When SnSiBi₂Te₆ [P31m] is calculated with DFT-HSE06 (remark: doubtful: it includes the strain energy of another functional's geometry), the energy of mixing from SnBiTe3 and SiBiTe3 in the P-31m structure is 9.009 meV/atom.